Computed values

| Crystal | Case | Theory | Remark | Result |
|---|---|---|---|---|
| (2×2)-O/Ru(0001) (0.25 ML, hcp hollow) | surface O atom (bonded to Ru, and to Si of the adsorbate; 0.9 Å above the adsorbate-free surface's top heavy atom) beside reacted SiI4 (split into ISi (on O and Ru) and 3 × I (on Ru)), coverage 0.99 per nm² | PBEsol ΔSCF on r²SCAN+rVV10 geometries | its lab check passed, but had no case like this; other products may be lower | O 1s binding energy (referenced to the Fermi level, calibrated to one measured line) 529.58 eV |
| (101) surface of α-cristobalite SiO2 with a single-silanol density of 4.9 nm⁻² | surface O atom (bonded to Si, and to Si of the adsorbate; 0.1 Å above the adsorbate-free surface's top heavy atom) beside the adsorbed product of the step O-SiH(NMe2)2* → O-SiH2(NMe2)* + MeN=CH2 (earlier: SiH(NMe2)3 binds at O-H and loses NMe2 as HNMe2), coverage 0.61 per nm² | PBEsol ΔSCF on r²SCAN+rVV10 geometries | its lab check passed, but had no case like this; the product may have lower forms | O 1s core-electron binding energy (CEBE) from the adsorbate-free substrate's vacuum level on a scale anchored to one measured line 538.04 eV; O 1s relative binding energy (substrate line set to zero) 0.10 eV |
| hydroxylated (0001) surface of α-Al2O3 with a bridging OH density of 15.3 nm⁻² | surface O atom (bonded to H and 2 Al, and to Hf of the adsorbate; donating 2 H bonds to O; level with the adsorbate-free surface's top heavy atom) beside the adsorbed product of the step O-H* + O-Hf(OH)3* → (O)2Hf(OH)2* + H2O (earlier: HfCl4 binds at O-H and loses Cl as HCl, then H2O replaces the grafted group's Cl with OH, releasing HCl (three times)), coverage 0.73 per nm² | PBEsol ΔSCF on r²SCAN+rVV10 geometries | its lab check passed, but had no case like this; the product may have lower forms | O 1s core-electron binding energy (CEBE) from the adsorbate-free substrate's vacuum level on a scale anchored to one measured line 535.83 eV; O 1s relative binding energy (substrate line set to zero) 1.49 eV |
| bare m-HfO2(-111) surface | O atom (in CHO2; bonded to C, and to Hf of the surface; one of 2 alike) of reacted HCOOH (split into CHO2 (on Hf) and H (on O)), coverage 0.76 per nm² | PBEsol ΔSCF on r²SCAN+rVV10 geometries | its lab check passed, but had no case like this; other products may be lower | O 1s core-electron binding energy (CEBE) from the adsorbate-free substrate's vacuum level on a scale anchored to one measured line 537.76 eV; O 1s relative binding energy (substrate line set to zero) 2.10 eV |
| a-InGaZnO4 (6.9 OH/nm²) | O atom (bonded to O and Ga of the surface) of adsorbed atomic O, coverage 0.86 per nm² | HSE06 ΔSCF on r²SCAN+rVV10 geometries | its lab check passed, but had no case like this; one small patch, and a learned potential made the glass; the surface is metastable, as it has a lower form; a bond of the surface opens; less sure, as electrons probably drifted into a level that the hole pulls down | O 1s core-electron binding energy (CEBE) from the adsorbate-free substrate's vacuum level on a scale anchored to one measured line 536.46 eV; O 1s relative binding energy (substrate line set to zero) 1.93 eV |
| TiN(001)/monoclinic HfO2(010)/TiN(001) capacitor with excess oxygen (7.5 atoms/nm²) | O atom (bonded to 2 Ti at 1.93 to 2.14 Å and 2 Hf at 2.13 to 2.46 Å; 4.6 Å from the defect's centre; 1.9 Å into the monoclinic HfO2(010) from the electrode's outer plane) at an O vacancy (2.1 Å into the monoclinic HfO2(010) from the electrode's outer plane) in a stack | LAK ΔSCF on r²SCAN geometries | atoms' shifts narrowly missed their lab check; one small model of the interface; includes a wider rearrangement of the stack; the oxide's binding energies are probably too high | O 1s binding energy relative to the Fermi level, calibrated to one measured line 530.31 eV |
| Mo(110), with half a layer of O in threefold hollows (2×1) | O atom (in CO; bonded to C) of reacted Mo(CO)6 (split into C5MoO5 (on Mo and O) and CO (on Mo)), coverage 0.89 per nm² | r²SCAN ΔSCF on r²SCAN+rVV10 geometries | its lab check passed, but had no case like this; other products may be lower | O 1s binding energy (referenced to the Fermi level, calibrated to one measured line) 531.38 eV |